Relaxed structures from a DFT study of Co substituting for Al at the coincidence interface of RuAl(110) with Ta-terminated WC-type TaN(0001)

They can include metastable forms and reference structures, such as a clean host or a free molecule. Learned potentials proposed many of the starting structures, and made any amorphous part.

A periodic cell (Al71CoN60Ru72Ta80, net moment 3.5 μB), relaxed in r2SCAN with the first 64 atoms held:
284
Lattice="5.9655 8.4365 0 -11.931 8.4365 0 0.6049 -0.4314 24.0188" pbc="T T T"
Ru -0.198 3.877 0.05
Ru 2.674 3.873 0.046
Ru -9.371 7.977 0.029
Ru 2.785 8.096 0.05
Ru 5.657 8.091 0.046
Ru -6.388 12.195 0.029
Ru -3.021 3.96 0.136
Ru -6.536 7.944 0.085
Ru -0.039 8.178 0.136
Ru -3.553 12.163 0.085
Al -7.869 5.762 0.229
Al -4.887 9.981 0.229
Al 1.196 1.733 0.281
Al -4.742 5.963 0.293
Al 4.179 5.951 0.281
Al -1.648 6.105 0.28
Al -1.759 10.181 0.293
Al 1.334 10.323 0.28
Al -1.744 1.773 0.514
Al 1.239 5.992 0.514
Al -7.832 10.123 0.498
Al -4.849 14.341 0.498
N -7.121 5.087 20.329
N -4.138 9.305 20.329
N 0.288 2.91 20.411
N 2.993 4.179 20.408
N -2.124 4.574 20.388
N 0.577 5.854 20.417
N -4.454 6.329 20.361
N -9.497 6.762 20.38
N 3.271 7.128 20.411
N -1.829 7.568 20.38
N -6.803 8.029 20.374
N 5.976 8.397 20.408
N 0.858 8.792 20.388
N -9.223 9.69 20.395
N 3.56 10.072 20.417
N -1.472 10.547 20.361
N -6.514 10.981 20.38
N 1.154 11.786 20.38
N -3.82 12.247 20.374
N -6.24 13.908 20.395
Ta -5.48 4.962 21.841
Ta -7.744 6.663 21.811
Ta -5.074 7.925 21.828
Ta -2.498 9.18 21.841
Ta -4.761 10.881 21.811
Ta -2.091 12.143 21.828
Ta -0.699 1.495 21.908
Ta 2.005 2.802 21.868
Ta -3.192 3.158 21.86
Ta -0.463 4.375 21.855
Ta 2.284 5.713 21.908
Ta -2.798 6.119 21.855
Ta 4.987 7.02 21.868
Ta -0.21 7.376 21.86
Ta -10.173 8.265 21.854
Ta 2.52 8.593 21.855
Ta -7.499 9.578 21.879
Ta 0.185 10.337 21.855
Ta -7.19 12.484 21.854
Ta -4.517 13.796 21.879
Ru -2.602 7.623 24.012
Ru 0.381 11.841 24.012
Al -4.74 3.88 2.289
Ru -6.282 5.934 2.284
Ru -3.244 5.972 2.321
Al -10.757 8.017 2.334
Al -4.775 8.024 2.268
Al -1.758 8.1 2.288
Ru -6.264 10.116 2.336
Ru -3.299 10.151 2.279
Ru -0.261 10.191 2.319
Al -7.774 12.234 2.337
Al -1.793 12.242 2.271
Ru -3.28 14.337 2.337
Ru -0.246 1.737 2.409
Al -1.721 3.861 2.39
Al 1.208 3.877 2.355
Ru -0.29 5.988 2.386
Ru 2.737 5.953 2.413
Al -7.816 8.03 2.364
Al 1.262 8.08 2.39
Al 4.192 8.095 2.358
Ru -9.308 10.162 2.391
Ru 2.694 10.205 2.385
Al -4.833 12.248 2.36
Ru -6.326 14.377 2.392
Al -4.772 5.942 4.434
Ru -9.265 8.049 4.439
Ru -6.252 8.043 4.415
Ru -3.273 8.049 4.411
Al -4.762 10.149 4.442
Al -1.788 10.16 4.432
Ru -6.275 12.255 4.436
Ru -3.27 12.257 4.412
Ru -0.291 12.27 4.414
Al -1.776 1.742 4.511
Al 1.185 1.736 4.536
Ru -3.272 3.849 4.452
Ru 2.686 3.833 4.462
Ru -0.291 3.858 4.48
Al -7.751 5.932 4.45
Al -1.785 5.959 4.503
Al 1.206 5.961 4.513
Al 4.172 5.952 4.539
Ru -0.289 8.067 4.452
Ru 2.693 8.073 4.483
Ru 5.674 8.055 4.462
Al -7.754 10.15 4.465
Al 1.198 10.177 4.503
Al -4.769 14.366 4.463
Al -7.754 8.034 6.483
Al -4.772 8.037 6.526
Al -1.789 8.043 6.549
Al -7.743 12.298 6.538
Al -4.768 12.261 6.487
Al -1.793 12.256 6.529
Ru -0.294 1.747 6.618
Al -4.769 3.821 6.551
Al -1.79 3.848 6.604
Al 1.194 3.851 6.565
Ru -6.267 5.926 6.56
Ru -3.288 5.934 6.588
Ru -0.29 5.958 6.626
Ru 2.679 5.965 6.626
Al -10.726 8.069 6.553
Al 1.189 8.07 6.604
Al 4.183 8.067 6.568
Ru -3.295 10.143 6.55
Ru -9.204 10.179 6.611
Ru -6.275 10.155 6.59
Ru -0.309 10.154 6.587
Ru 2.697 10.174 6.625
Ru -6.236 14.391 6.586
Ru -3.281 14.373 6.571
Al -4.839 5.908 8.648
Ru -9.18 8.068 8.628
Ru -6.332 8.055 8.62
Al -1.863 10.133 8.644
Ru -6.223 12.246 8.617
Ru -3.349 12.26 8.626
Al 1.257 1.746 8.669
Ru -3.303 3.826 8.744
Ru -0.261 3.871 8.725
Ru 2.701 3.86 8.655
Al -7.768 5.899 8.673
Al -1.8 5.913 8.747
Al 4.246 5.962 8.662
Ru -3.289 7.997 8.67
Ru -0.328 8.049 8.744
Ru 2.718 8.086 8.723
Ru 5.678 8.086 8.671
Al -4.778 10.114 8.681
Al 1.182 10.132 8.746
Co -7.729 10.18 8.686
Ru -0.306 12.217 8.67
Al -4.754 14.409 8.69
Al -1.762 1.771 8.761
Al 1.216 5.993 8.766
Al -4.85 8.001 10.511
Al -10.692 8.085 10.53
Al -1.87 12.224 10.511
Al -7.715 12.307 10.53
Al -1.765 3.855 10.742
Al -7.748 8.044 10.743
Al 1.214 8.077 10.742
Al -4.774 12.267 10.741
Al -4.892 3.644 10.787
Al 1.332 3.99 10.761
Al -1.911 7.864 10.788
Al 4.311 8.209 10.766
Ru -0.04 1.846 10.916
Ru -3.557 5.832 10.93
Ru 2.936 6.066 10.91
Ru -0.583 10.052 10.932
Ru -6.389 5.854 10.988
Ru -0.23 5.941 11.042
Ru -3.415 10.075 10.993
Ru -9.144 10.18 10.971
Ru -6.289 10.178 10.97
Ru 2.757 10.162 11.041
Ru -6.168 14.407 10.988
Ru -3.291 14.406 10.976
Ta -5.106 7.898 13.147
Ta -10.243 8.256 13.149
Ta -2.124 12.114 13.147
Ta -0.804 1.471 13.211
Ta 1.931 2.694 13.203
Ta -3.091 3.264 13.21
Ta -0.41 4.423 13.204
Ta -5.355 4.972 13.222
Ta 2.182 5.686 13.211
Ta -2.684 6.224 13.208
Ta -7.786 6.587 13.182
Ta 4.906 6.913 13.207
Ta -0.108 7.482 13.21
Ta 2.57 8.642 13.206
Ta -2.372 9.189 13.223
Ta -7.537 9.56 13.174
Ta 0.298 10.442 13.207
Ta -4.804 10.805 13.184
Ta -7.262 12.476 13.152
Ta -4.559 13.78 13.174
N -7.107 5.081 14.647
N -6.833 8.014 14.637
N 5.948 8.389 14.65
N -4.125 9.3 14.647
N -9.254 9.669 14.644
N -6.549 10.94 14.637
N -3.85 12.233 14.637
N -6.272 13.886 14.646
N -3.566 15.157 14.636
N 0.262 2.882 14.678
N -4.734 3.39 14.709
N 2.966 4.172 14.652
N -2.068 4.629 14.69
N 0.557 5.869 14.683
N -4.414 6.341 14.654
N 3.244 7.101 14.679
N -1.751 7.609 14.709
N 0.915 8.847 14.691
N 3.539 10.088 14.683
N -1.431 10.558 14.655
Ta -0.705 1.502 16.098
Ta 1.981 2.775 16.085
Ta -3.07 3.216 16.101
Ta -0.398 4.461 16.099
Ta -5.443 4.926 16.086
Ta 2.277 5.72 16.098
Ta -2.76 6.183 16.093
Ta -7.836 6.609 16.064
Ta 4.964 6.994 16.086
Ta -0.087 7.434 16.101
Ta -5.143 7.881 16.055
Ta -10.242 8.265 16.061
Ta 2.584 8.68 16.1
Ta -2.46 9.145 16.086
Ta -7.547 9.546 16.068
Ta 0.222 10.401 16.093
Ta -4.853 10.828 16.064
Ta -2.16 12.1 16.054
Ta -7.259 12.484 16.062
Ta -4.564 13.764 16.068
N 0.295 2.91 17.54
N 2.986 4.185 17.532
N -2.083 4.613 17.537
N -7.141 5.062 17.503
N 0.597 5.867 17.543
N -4.456 6.33 17.515
N -9.534 6.738 17.51
N 3.278 7.129 17.541
N -1.779 7.579 17.531
N -6.838 8.018 17.505
N 5.969 8.404 17.532
N 0.899 8.831 17.538
N -4.158 9.28 17.504
N -9.236 9.677 17.52
N 3.58 10.086 17.543
N -1.474 10.548 17.515
N -6.552 10.956 17.51
N 1.204 11.797 17.531
N -3.855 12.237 17.505
N -6.254 13.895 17.521
Ta -7.831 6.616 18.939
Ta -5.145 7.881 18.942
Ta -4.848 10.835 18.939
Ta -2.162 12.1 18.942
Ta -0.701 1.506 18.996
Ta 1.992 2.781 18.975
Ta -3.088 3.194 18.977
Ta -0.405 4.46 18.982
Ta -5.451 4.919 18.953
Ta 2.282 5.724 18.996
Ta -2.779 6.162 18.966
Ta 4.975 7 18.975
Ta -0.106 7.413 18.977
Ta -10.228 8.283 18.963
Ta 2.578 8.678 18.982
Ta -2.468 9.137 18.953
Ta -7.534 9.562 18.967
Ta 0.203 10.381 18.966
Ta -7.246 12.502 18.964
Ta -4.551 13.78 18.967

A periodic cell (Al71CoN60Ru72Ta80, net moment 3.2 μB), relaxed in r2SCAN with the first 64 atoms held:
284
Lattice="5.9655 8.4365 0 -11.931 8.4365 0 0.6049 -0.4314 24.0188" pbc="T T T"
Ru -0.198 3.877 0.05
Ru 2.674 3.873 0.046
Ru -9.371 7.977 0.029
Ru 2.785 8.096 0.05
Ru 5.657 8.091 0.046
Ru -6.388 12.195 0.029
Ru -3.021 3.96 0.136
Ru -6.536 7.944 0.085
Ru -0.039 8.178 0.136
Ru -3.553 12.163 0.085
Al -7.869 5.762 0.229
Al -4.887 9.981 0.229
Al 1.196 1.733 0.281
Al -4.742 5.963 0.293
Al 4.179 5.951 0.281
Al -1.648 6.105 0.28
Al -1.759 10.181 0.293
Al 1.334 10.323 0.28
Al -1.744 1.773 0.514
Al 1.239 5.992 0.514
Al -7.832 10.123 0.498
Al -4.849 14.341 0.498
N -7.121 5.087 20.329
N -4.138 9.305 20.329
N 0.288 2.91 20.411
N 2.993 4.179 20.408
N -2.124 4.574 20.388
N 0.577 5.854 20.417
N -4.454 6.329 20.361
N -9.497 6.762 20.38
N 3.271 7.128 20.411
N -1.829 7.568 20.38
N -6.803 8.029 20.374
N 5.976 8.397 20.408
N 0.858 8.792 20.388
N -9.223 9.69 20.395
N 3.56 10.072 20.417
N -1.472 10.547 20.361
N -6.514 10.981 20.38
N 1.154 11.786 20.38
N -3.82 12.247 20.374
N -6.24 13.908 20.395
Ta -5.48 4.962 21.841
Ta -7.744 6.663 21.811
Ta -5.074 7.925 21.828
Ta -2.498 9.18 21.841
Ta -4.761 10.881 21.811
Ta -2.091 12.143 21.828
Ta -0.699 1.495 21.908
Ta 2.005 2.802 21.868
Ta -3.192 3.158 21.86
Ta -0.463 4.375 21.855
Ta 2.284 5.713 21.908
Ta -2.798 6.119 21.855
Ta 4.987 7.02 21.868
Ta -0.21 7.376 21.86
Ta -10.173 8.265 21.854
Ta 2.52 8.593 21.855
Ta -7.499 9.578 21.879
Ta 0.185 10.337 21.855
Ta -7.19 12.484 21.854
Ta -4.517 13.796 21.879
Ru -2.602 7.623 24.012
Ru 0.381 11.841 24.012
Al -4.741 3.88 2.289
Ru -6.281 5.933 2.284
Ru -3.243 5.972 2.322
Al -10.756 8.019 2.333
Al -4.776 8.024 2.269
Al -1.756 8.098 2.292
Ru -6.264 10.118 2.335
Ru -3.299 10.15 2.281
Ru -0.261 10.19 2.318
Al -7.774 12.237 2.335
Al -1.792 12.241 2.27
Ru -3.281 14.335 2.337
Ru -0.246 1.74 2.412
Al -1.721 3.862 2.394
Al 1.211 3.879 2.357
Ru -0.289 5.986 2.388
Ru 2.738 5.96 2.413
Al -7.817 8.03 2.362
Al 1.262 8.081 2.39
Al 4.192 8.098 2.359
Ru -9.307 10.164 2.389
Ru 2.695 10.207 2.387
Al -4.835 12.249 2.362
Ru -6.326 14.384 2.393
Al -7.75 5.932 4.448
Al -4.766 5.943 4.435
Ru -9.263 8.043 4.436
Ru -6.252 8.038 4.41
Ru -3.272 8.051 4.414
Al -4.768 10.151 4.448
Al -1.783 10.162 4.431
Ru -6.281 12.265 4.437
Ru -3.271 12.257 4.41
Ru -0.289 12.273 4.413
Al -1.777 1.745 4.521
Al 1.195 1.739 4.535
Ru -3.274 3.845 4.456
Ru 2.691 3.846 4.462
Ru -0.285 3.853 4.484
Al -1.783 5.958 4.507
Al 1.206 5.964 4.516
Al 4.172 5.962 4.541
Ru -0.286 8.067 4.456
Ru 2.69 8.085 4.484
Ru 5.677 8.067 4.462
Al -7.754 10.15 4.461
Al 1.196 10.18 4.501
Al -4.772 14.369 4.463
Al -7.753 8.047 6.488
Al -4.772 8.042 6.527
Al -4.769 12.264 6.489
Al -1.787 12.258 6.527
Ru -0.312 1.752 6.648
Al -4.768 3.825 6.552
Al -1.79 3.86 6.595
Al 1.2 3.852 6.57
Ru -6.267 5.929 6.552
Ru -3.289 5.938 6.597
Ru -0.286 5.957 6.634
Ru 2.681 5.972 6.629
Al -1.783 8.044 6.551
Al -10.726 8.071 6.554
Al 1.194 8.074 6.608
Al 4.183 8.065 6.561
Ru -3.281 10.146 6.551
Ru -9.226 10.177 6.579
Ru -6.263 10.155 6.563
Ru -0.297 10.158 6.585
Al -7.744 12.289 6.554
Ru -6.236 14.397 6.588
Ru -3.276 14.372 6.563
Ru 2.712 10.181 6.663
Al -4.842 5.923 8.648
Ru -9.193 8.05 8.629
Ru -6.324 8.046 8.623
Al -1.854 10.138 8.642
Ru -6.209 12.271 8.63
Ru -3.336 12.261 8.623
Al 1.273 1.749 8.668
Ru -3.291 3.809 8.741
Ru -0.28 3.85 8.72
Ru 2.689 3.88 8.672
Al -7.764 5.902 8.672
Al 4.248 5.968 8.665
Ru -3.279 8.006 8.67
Ru -0.319 8.048 8.748
Ru 2.732 8.108 8.724
Ru 5.664 8.11 8.667
Al -4.781 10.121 8.671
Al -7.735 10.2 8.685
Ru -0.295 12.228 8.671
Al -4.747 14.414 8.687
Co -1.764 1.777 8.774
Al -1.8 5.916 8.751
Al 1.218 5.994 8.767
Al 1.17 10.134 8.756
Al -4.847 8.015 10.511
Al -10.692 8.097 10.527
Al -1.864 12.233 10.512
Al -7.709 12.317 10.53
Al -7.745 8.058 10.74
Al 1.22 8.087 10.743
Al -4.76 12.275 10.74
Al -4.891 3.654 10.787
Al -1.761 3.875 10.752
Al 1.327 3.994 10.768
Al -1.908 7.868 10.788
Al 4.315 8.214 10.771
Ru -0.06 1.853 10.902
Ru -3.559 5.84 10.924
Ru 2.936 6.075 10.91
Ru -0.581 10.06 10.93
Ru -6.387 5.863 10.991
Ru -0.218 5.952 11.037
Ru -3.405 10.08 10.99
Ru -9.152 10.198 10.99
Ru -6.273 10.197 10.98
Ru 2.77 10.177 11.024
Ru -6.161 14.417 10.986
Ru -3.287 14.414 10.978
Ta -5.106 7.894 13.148
Ta -10.246 8.256 13.15
Ta -2.126 12.114 13.149
Ta -0.797 1.469 13.206
Ta 1.923 2.696 13.211
Ta -3.09 3.26 13.206
Ta -0.412 4.428 13.208
Ta -5.355 4.971 13.221
Ta 2.179 5.688 13.209
Ta -2.682 6.223 13.206
Ta -7.787 6.587 13.18
Ta 4.906 6.913 13.207
Ta -0.108 7.481 13.21
Ta 2.574 8.644 13.202
Ta -2.374 9.189 13.221
Ta -7.543 9.562 13.175
Ta 0.301 10.44 13.205
Ta -4.803 10.805 13.18
Ta -7.263 12.473 13.15
Ta -4.56 13.779 13.175
N -7.107 5.08 14.646
N -6.833 8.014 14.636
N -4.125 9.299 14.646
N -9.256 9.668 14.647
N -6.55 10.939 14.637
N -3.851 12.232 14.637
N -6.273 13.886 14.646
N -3.567 15.158 14.636
N 0.262 2.884 14.678
N -4.734 3.389 14.707
N 2.963 4.17 14.651
N -2.069 4.628 14.69
N 0.556 5.87 14.683
N -4.414 6.34 14.654
N 3.244 7.101 14.677
N -1.753 7.608 14.709
N 5.947 8.388 14.651
N 0.916 8.847 14.689
N 3.54 10.087 14.68
N -1.431 10.559 14.653
Ta -0.706 1.502 16.097
Ta 1.981 2.776 16.087
Ta -3.07 3.216 16.1
Ta -0.399 4.461 16.1
Ta -5.443 4.926 16.085
Ta 2.277 5.72 16.098
Ta -2.761 6.183 16.093
Ta -7.836 6.609 16.063
Ta 4.963 6.994 16.086
Ta -0.088 7.435 16.101
Ta -5.143 7.881 16.054
Ta -10.243 8.265 16.062
Ta 2.584 8.679 16.098
Ta -2.46 9.144 16.085
Ta -7.547 9.546 16.068
Ta 0.222 10.401 16.092
Ta -4.853 10.827 16.063
Ta -2.161 12.099 16.054
Ta -7.26 12.484 16.062
Ta -4.565 13.764 16.068
N 0.294 2.91 17.541
N 2.986 4.186 17.532
N -2.084 4.613 17.537
N -7.141 5.061 17.503
N 0.597 5.868 17.542
N -4.457 6.329 17.514
N -9.535 6.738 17.51
N 3.277 7.129 17.54
N -1.779 7.579 17.531
N -6.838 8.018 17.505
N 5.968 8.404 17.532
N 0.9 8.831 17.537
N -4.158 9.28 17.503
N -9.237 9.677 17.521
N 3.58 10.085 17.541
N -1.474 10.548 17.514
N -6.552 10.956 17.51
N 1.204 11.797 17.53
N -3.855 12.236 17.505
N -6.254 13.895 17.52
Ta -7.831 6.616 18.939
Ta -5.145 7.881 18.942
Ta -4.848 10.834 18.939
Ta -2.162 12.099 18.942
Ta -0.701 1.505 18.995
Ta 1.992 2.781 18.976
Ta -3.088 3.194 18.977
Ta -0.405 4.46 18.982
Ta -5.451 4.919 18.953
Ta 2.282 5.724 18.996
Ta -2.78 6.162 18.966
Ta 4.975 7 18.975
Ta -0.105 7.413 18.977
Ta -10.228 8.283 18.964
Ta 2.578 8.678 18.982
Ta -2.468 9.137 18.953
Ta -7.534 9.562 18.967
Ta 0.203 10.381 18.966
Ta -7.246 12.502 18.963
Ta -4.552 13.78 18.967

A periodic cell (Al71CoN60Ru72Ta80, net moment 3.5 μB), relaxed in r2SCAN with the first 64 atoms held:
284
Lattice="5.9655 8.4365 0 -11.931 8.4365 0 0.6049 -0.4314 24.0188" pbc="T T T"
Ru -0.198 3.877 0.05
Ru 2.674 3.873 0.046
Ru -9.371 7.977 0.029
Ru 2.785 8.096 0.05
Ru 5.657 8.091 0.046
Ru -6.388 12.195 0.029
Ru -3.021 3.96 0.136
Ru -6.536 7.944 0.085
Ru -0.039 8.178 0.136
Ru -3.553 12.163 0.085
Al -7.869 5.762 0.229
Al -4.887 9.981 0.229
Al 1.196 1.733 0.281
Al -4.742 5.963 0.293
Al 4.179 5.951 0.281
Al -1.648 6.105 0.28
Al -1.759 10.181 0.293
Al 1.334 10.323 0.28
Al -1.744 1.773 0.514
Al 1.239 5.992 0.514
Al -7.832 10.123 0.498
Al -4.849 14.341 0.498
N -7.121 5.087 20.329
N -4.138 9.305 20.329
N 0.288 2.91 20.411
N 2.993 4.179 20.408
N -2.124 4.574 20.388
N 0.577 5.854 20.417
N -4.454 6.329 20.361
N -9.497 6.762 20.38
N 3.271 7.128 20.411
N -1.829 7.568 20.38
N -6.803 8.029 20.374
N 5.976 8.397 20.408
N 0.858 8.792 20.388
N -9.223 9.69 20.395
N 3.56 10.072 20.417
N -1.472 10.547 20.361
N -6.514 10.981 20.38
N 1.154 11.786 20.38
N -3.82 12.247 20.374
N -6.24 13.908 20.395
Ta -5.48 4.962 21.841
Ta -7.744 6.663 21.811
Ta -5.074 7.925 21.828
Ta -2.498 9.18 21.841
Ta -4.761 10.881 21.811
Ta -2.091 12.143 21.828
Ta -0.699 1.495 21.908
Ta 2.005 2.802 21.868
Ta -3.192 3.158 21.86
Ta -0.463 4.375 21.855
Ta 2.284 5.713 21.908
Ta -2.798 6.119 21.855
Ta 4.987 7.02 21.868
Ta -0.21 7.376 21.86
Ta -10.173 8.265 21.854
Ta 2.52 8.593 21.855
Ta -7.499 9.578 21.879
Ta 0.185 10.337 21.855
Ta -7.19 12.484 21.854
Ta -4.517 13.796 21.879
Ru -2.602 7.623 24.012
Ru 0.381 11.841 24.012
Al -4.74 3.883 2.289
Ru -6.283 5.933 2.28
Ru -3.241 5.974 2.321
Al -10.756 8.019 2.334
Al -4.777 8.023 2.267
Al -1.757 8.101 2.291
Ru -6.263 10.119 2.336
Ru -3.299 10.15 2.284
Ru -0.259 10.19 2.322
Al -7.774 12.237 2.334
Al -1.793 12.241 2.272
Ru -3.28 14.336 2.335
Ru -0.244 1.744 2.412
Al -1.719 3.864 2.393
Al 1.211 3.882 2.357
Ru -0.289 5.991 2.387
Ru 2.74 5.96 2.41
Al -7.817 8.031 2.361
Al 1.264 8.082 2.39
Al 4.193 8.102 2.359
Ru -9.309 10.164 2.391
Ru 2.694 10.212 2.387
Al -4.833 12.25 2.362
Ru -6.326 14.383 2.391
Al -7.749 5.934 4.447
Al -4.771 5.946 4.429
Ru -9.262 8.047 4.436
Ru -6.252 8.041 4.41
Ru -3.275 8.05 4.413
Al -4.766 10.153 4.448
Al -1.784 10.161 4.435
Ru -6.279 12.266 4.436
Ru -3.269 12.257 4.413
Ru -0.288 12.271 4.414
Al 1.19 1.743 4.54
Al -1.775 1.75 4.515
Ru 2.692 3.844 4.461
Ru -3.272 3.861 4.454
Ru -0.285 3.87 4.485
Al -1.782 5.964 4.512
Al 1.209 5.967 4.513
Al 4.173 5.961 4.538
Ru -0.284 8.066 4.454
Ru 2.694 8.083 4.483
Ru 5.676 8.066 4.462
Al -7.752 10.152 4.461
Al 1.2 10.183 4.506
Al -4.769 14.37 4.462
Al -4.766 3.832 6.549
Ru -6.259 5.931 6.55
Al -7.748 8.047 6.488
Al -4.77 8.043 6.525
Al -1.785 8.058 6.538
Al -4.769 12.268 6.49
Al -1.784 12.261 6.528
Ru -0.294 1.757 6.629
Al -1.79 3.847 6.593
Al 1.203 3.857 6.569
Ru -3.269 5.943 6.621
Ru 2.678 5.971 6.618
Al -10.722 8.073 6.554
Al 1.195 8.071 6.603
Al 4.183 8.076 6.568
Ru -3.287 10.149 6.556
Ru -9.217 10.179 6.582
Ru -6.259 10.158 6.562
Ru -0.298 10.158 6.595
Ru 2.693 10.183 6.633
Al -7.742 12.293 6.554
Ru -6.239 14.399 6.581
Ru -3.272 14.375 6.563
Ru -0.308 5.962 6.671
Ru -9.181 8.055 8.629
Ru -6.313 8.051 8.623
Al -1.856 10.142 8.647
Ru -6.206 12.276 8.63
Ru -3.331 12.267 8.623
Al 1.27 1.747 8.664
Ru -3.291 3.852 8.736
Ru -0.273 3.893 8.717
Ru 2.691 3.876 8.672
Al -7.758 5.905 8.671
Al -4.847 5.923 8.653
Al 4.247 5.971 8.66
Ru -3.268 7.996 8.661
Ru -0.333 8.038 8.734
Ru 2.718 8.095 8.727
Ru 5.677 8.096 8.67
Al -4.781 10.129 8.672
Al -7.729 10.203 8.687
Ru -0.29 12.223 8.671
Al -4.746 14.42 8.687
Al -1.76 1.779 8.764
Co -1.797 5.918 8.769
Al 1.235 6 8.774
Al 1.187 10.137 8.753
Al -4.838 8.017 10.509
Al -10.685 8.1 10.528
Al -1.856 12.233 10.512
Al -7.705 12.32 10.53
Al -1.771 3.856 10.748
Al -7.737 8.059 10.742
Al 1.212 8.076 10.739
Al -4.756 12.279 10.74
Al -4.881 3.654 10.786
Al 1.335 3.997 10.768
Al -1.905 7.869 10.786
Al 4.32 8.217 10.768
Ru -0.039 1.859 10.909
Ru -3.537 5.843 10.915
Ru 2.944 6.076 10.916
Ru -0.565 10.055 10.924
Ru -6.376 5.864 10.989
Ru -0.246 5.938 11.025
Ru -3.4 10.081 10.984
Ru -9.143 10.2 10.989
Ru -6.265 10.2 10.978
Ru 2.752 10.162 11.038
Ru -6.16 14.419 10.991
Ru -3.28 14.416 10.979
Ta -5.112 7.894 13.147
Ta -2.126 12.11 13.148
Ta -0.802 1.469 13.208
Ta 1.923 2.692 13.208
Ta -3.092 3.264 13.212
Ta -0.41 4.427 13.202
Ta -5.359 4.968 13.223
Ta 2.18 5.687 13.211
Ta -2.691 6.223 13.203
Ta -7.787 6.586 13.181
Ta 4.904 6.91 13.209
Ta -0.109 7.479 13.206
Ta -10.247 8.252 13.15
Ta 2.571 8.642 13.202
Ta -2.374 9.186 13.219
Ta -7.542 9.56 13.176
Ta 0.298 10.441 13.206
Ta -4.803 10.805 13.179
Ta -7.263 12.47 13.151
Ta -4.56 13.779 13.176
N -7.109 5.079 14.647
N -6.834 8.013 14.637
N -4.126 9.297 14.646
N -9.256 9.667 14.647
N -6.549 10.938 14.637
N -3.851 12.231 14.637
N -6.273 13.885 14.647
N -3.567 15.157 14.637
N 0.26 2.882 14.677
N -4.735 3.388 14.709
N 2.963 4.169 14.651
N -2.068 4.628 14.687
N 0.556 5.869 14.682
N -4.416 6.339 14.654
N 3.244 7.1 14.679
N -1.752 7.606 14.706
N 5.945 8.387 14.651
N 0.913 8.845 14.689
N 3.538 10.087 14.682
N -1.432 10.556 14.653
Ta -0.707 1.501 16.097
Ta 1.98 2.775 16.087
Ta -3.071 3.215 16.101
Ta -0.4 4.46 16.098
Ta -5.444 4.925 16.086
Ta 2.276 5.719 16.098
Ta -2.761 6.182 16.091
Ta -7.836 6.608 16.064
Ta 4.963 6.993 16.087
Ta -0.088 7.433 16.099
Ta -5.144 7.88 16.054
Ta -10.243 8.265 16.062
Ta 2.583 8.679 16.099
Ta -2.461 9.143 16.084
Ta -7.548 9.545 16.069
Ta 0.221 10.4 16.093
Ta -4.853 10.826 16.063
Ta -2.161 12.098 16.054
Ta -7.26 12.483 16.062
Ta -4.565 13.763 16.068
N 0.294 2.91 17.54
N 2.985 4.185 17.532
N -2.084 4.612 17.536
N -7.142 5.061 17.503
N 0.597 5.867 17.542
N -4.457 6.329 17.514
N 3.277 7.128 17.541
N -1.779 7.578 17.53
N -6.838 8.017 17.505
N 5.968 8.403 17.532
N 0.899 8.83 17.537
N -4.159 9.279 17.503
N -9.237 9.676 17.521
N 3.579 10.085 17.542
N -1.475 10.547 17.514
N -6.552 10.956 17.51
N 1.203 11.796 17.531
N -3.856 12.235 17.505
N -6.254 13.894 17.521
N -3.569 15.174 17.51
Ta -7.831 6.616 18.939
Ta -5.145 7.881 18.942
Ta -4.849 10.834 18.939
Ta -2.162 12.099 18.942
Ta -0.701 1.505 18.995
Ta 1.992 2.781 18.975
Ta -3.088 3.194 18.977
Ta -0.405 4.459 18.982
Ta -5.451 4.919 18.953
Ta 2.281 5.723 18.996
Ta -2.78 6.162 18.965
Ta 4.975 6.999 18.975
Ta -0.106 7.412 18.977
Ta -10.229 8.283 18.964
Ta 2.577 8.677 18.982
Ta -2.469 9.137 18.953
Ta -7.535 9.562 18.967
Ta 0.203 10.38 18.966
Ta -7.246 12.501 18.964
Ta -4.552 13.78 18.967
